r²SCAN run on amorphous GeSe with one added W atom, charge state 0, ground-state site in each structural model, averaged over models (remark: this method missed its lab check; a learned potential made the glass) finished: nearest-neighbor distance of W = 2.48 Å
GGA-PBEsol run on gold (Au) (Fm-3m), W solute substituting for Au at the edge dislocation with Burgers vector 1/2⟨110⟩, dislocation with b = 1/2⟨110⟩ lying along ⟨112⟩ in the (111) slip plane, defect–image distance 10.0 Å along the line finished: d_NN(W) in the bulk = 2.83 Å, Lowdin charge of W, bulk = -0.18 e
r²SCAN run on silicon (Si) (Fd-3m), interstitial W at the perfect screw dislocation, Burgers vector 1/2⟨110⟩, line along ⟨110⟩, core structure: glide set, reconstructed with a double period, one defect per 15.4 Å of line finished: d_NN(W), bulk, q = 0 = 2.44 Å, q_Löwdin(W), bulk, defect charge 0 = 0.04 e, bulk defect relaxation volume (q = 0) = 2.5 Å3